DFT results

According to r2SCAN meta-GGA, YMnCoGe2 (I-4m2) has an orbital-resolved DOS at EF for Y 4d (eV⁻¹ per Y atom) of 0.13, an orbital-resolved DOS at EF for Mn 3d (eV⁻¹ per Mn atom) of 0.18, an orbital-resolved DOS at EF for Co 3d (eV⁻¹ per Co atom) of 0.15, an orbital-resolved DOS at EF for Ge 4s (eV⁻¹ per Ge atom) of 0.005 and an orbital-resolved DOS at EF for Ge 4p (eV⁻¹ per Ge atom) of 0.047. According to r2SCAN+U, Fe1 Mo1 O6 Sr2 (C2/m, #12) has an orbital-resolved DOS at EF for Sr 4d (eV⁻¹ per Sr atom) of 0.014, an orbital-resolved DOS at EF for Fe 3d (eV⁻¹ per Fe atom) of 0.22, an orbital-resolved DOS at EF for Mo 4d (eV⁻¹ per Mo atom) of 0.46 and an orbital-resolved DOS at EF for O 2p (eV⁻¹ per O atom) of 0.050. At the r2SCAN meta-GGA level, Al1 S2 Se1 Y4 (P2/m, #10) shows an orbital-resolved DOS at EF for Y 4d (eV⁻¹ per Y atom) of 0.54, an orbital-resolved DOS at EF for Al 3p (eV⁻¹ per Al atom) of 0.37, an orbital-resolved DOS at EF for Se 4p (eV⁻¹ per Se atom) of 0.076 and an orbital-resolved DOS at EF for S 3p (eV⁻¹ per S atom) of 0.066. At the r2SCAN meta-GGA level, Cu4 Pt2 Sr3 (C2/m, #12) shows an orbital-resolved DOS at EF for Sr 4d (eV⁻¹ per Sr atom) of 0.30, an orbital-resolved DOS at EF for Pt 5d (eV⁻¹ per Pt atom) of 0.21 and an orbital-resolved DOS at EF for Cu 3d (eV⁻¹ per Cu atom) of 0.097. At the r2SCAN meta-GGA level, Ga1 La1 Sr1 (Pnma, #62) shows an orbital-resolved DOS at EF for Sr 4d (eV⁻¹ per Sr atom) of 0.051, an orbital-resolved DOS at EF for La 5d (eV⁻¹ per La atom) of 0.13, an orbital-resolved DOS at EF for La 4f (eV⁻¹ per La atom) of 0.008, an orbital-resolved DOS at EF for Ga 4s (eV⁻¹ per Ga atom) of 0.001 and an orbital-resolved DOS at EF for Ga 4p (eV⁻¹ per Ga atom) of 0.038. At the r2SCAN meta-GGA level, ordered Ba2.5Sr0.5Pd2 (C2/m, #12) shows an orbital-resolved DOS at EF for Ba 5d (eV⁻¹ per Ba atom) of 0.53, an orbital-resolved DOS at EF for Sr 4d (eV⁻¹ per Sr atom) of 0.25 and an orbital-resolved DOS at EF for Pd 4d (eV⁻¹ per Pd atom) of 0.032. At the r2SCAN meta-GGA level, Al2 Ba2 Zn15 (R-3m, #166) shows an orbital-resolved DOS at EF for Ba 5d (eV⁻¹ per Ba atom) of 0.48, an orbital-resolved DOS at EF for Zn 3d (eV⁻¹ per Zn atom) of 0.005 and an orbital-resolved DOS at EF for Al 3p (eV⁻¹ per Al atom) of 0.19. At the r2SCAN meta-GGA level, Al1 B8 Nb2 Zr1 (P6/mmm, #191) shows an orbital-resolved DOS at EF for Zr 4d (eV⁻¹ per Zr atom) of 0.39, an orbital-resolved DOS at EF for Nb 4d (eV⁻¹ per Nb atom) of 0.70, an orbital-resolved DOS at EF for Al 3p (eV⁻¹ per Al atom) of 0.024 and an orbital-resolved DOS at EF for B 2p (eV⁻¹ per B atom) of 0.084. At the r2SCAN meta-GGA level, Cr1 Ni9 Si2 (P4/mmm, #123) shows an orbital-resolved DOS at EF for Cr 3d (eV⁻¹ per Cr atom) of 0.94, an orbital-resolved DOS at EF for Ni 3d (eV⁻¹ per Ni atom) of 0.66 and an orbital-resolved DOS at EF for Si 3p (eV⁻¹ per Si atom) of 0.14. According to r2SCAN meta-GGA, Al1 Ga1 Sc1 Zr1 (P2/m, #10) has an orbital-resolved DOS at EF for Sc 3d (eV⁻¹ per Sc atom) of 0.74, an orbital-resolved DOS at EF for Zr 4d (eV⁻¹ per Zr atom) of 0.86, an orbital-resolved DOS at EF for Ga 4s (eV⁻¹ per Ga atom) of 0.027, an orbital-resolved DOS at EF for Ga 4p (eV⁻¹ per Ga atom) of 0.23 and an orbital-resolved DOS at EF for Al 3p (eV⁻¹ per Al atom) of 0.24. At the r2SCAN meta-GGA level, Cu1 Fe2 Ge2 (Pmma, #51) shows an orbital-resolved DOS at EF for Fe 3d (eV⁻¹ per Fe atom) of 0.49, an orbital-resolved DOS at EF for Cu 3d (eV⁻¹ per Cu atom) of 0.049, an orbital-resolved DOS at EF for Ge 4s (eV⁻¹ per Ge atom) of 0.006 and an orbital-resolved DOS at EF for Ge 4p (eV⁻¹ per Ge atom) of 0.13. According to r2SCAN meta-GGA, As2 Ru2 Sr1 (I4/mmm, #139) has an orbital-resolved DOS at EF for Sr 4d (eV⁻¹ per Sr atom) of 0.12, an orbital-resolved DOS at EF for Ru 4d (eV⁻¹ per Ru atom) of 0.46, an orbital-resolved DOS at EF for As 4s (eV⁻¹ per As atom) of 0.036 and an orbital-resolved DOS at EF for As 4p (eV⁻¹ per As atom) of 0.20.